r²SCAN+rVV10 shifted to the HSE06 gap predicts that IrSF (P3m1) has a long-wavelength index of refraction of 2.84, an ε_inf of 8.05, a refractive index at 589 nm of 3.11, a long-wavelength Δn of 0.786, a birefringence at a wavelength of 589 nm of 1.009 and a direct optical absorption onset E_onset at 1 μm⁻¹ of 3.17 eV.
r²SCAN+U gives BaCoNbO₅ (C2/c) a mean net atomic charge of Ba from Bader analysis of 1.62 e, a mean net atomic charge of Co from Bader analysis of 1.65 e, a mean net atomic charge of Nb from Bader analysis of 2.89 e and a mean net atomic charge of O from Bader analysis of -1.23 e.